{"formula": "Al2InPo4Tl", "sg": "P4/mcc, no. 124", "xc": "r2SCANh", "remark": "doubtful: it includes the strain energy of another functional's geometry", "configurational energy (I422 ordering taken as zero) [meV/atom]": -0.678}
{"formula": "Rb2AsGeH", "sg": "P21/m", "xc": "SG4", "bulk modulus K [GPa]": 21}
{"formula": "HfSi4Ti2W", "sg": "Pmm2, no. 25", "xc": "vdW-DF3-opt2", "mean atomic volume [Å^3/atom]": 16}
{"formula": "CrFe3Te4", "sg": "P-43m, no. 215", "xc": "r2SCAN", "remark": "doubtful", "formation energy per atom [eV atom⁻¹]": 0.1}